First-principles data

Within r²SCAN+rVV10, the band of the O-H stretch of hydrogen-bonded OH bonded to Si (the higher in wavenumber of 2 such; one mode per cell) at the reacting site after the step O-Ru(EtCp)* + N2H4 → O-Ru(NHNH2)* + EtCpH (earlier: Ru(EtCp)(dmpd) binds at O-H and loses dmpd as Hdmpd; dmpd = 2,4-dimethylpentadienyl) on (101) surface of α-cristobalite SiO2 with 4.9 Q³ silanols/nm² (simulation cell of 1.6 nm²) (remark: not checked against measurements; the product may have lower forms) is found to have an infrared intensity (per cell, field normal to the surface) of 14 km/mol.
Within r²SCAN+rVV10, the band of the C-C stretch of CH3 bonded to C (mixed with the symmetric N-C stretch of CH2 bonded to C and N; the 2nd highest in wavenumber of 3 such; one mode per cell) at the reacting site after the step Si-H* + Hf(NEt2)4 → Si-Hf(NEt2)3* + HNEt2 on H-passivated Si(100)-2×1 surface made up of H–Si–Si–H dimers (simulation cell of 1.2 nm²) (remark: not checked against measurements; the product may have lower forms) is found to have an infrared intensity (per cell, field normal to the surface) of 0.0 km/mol.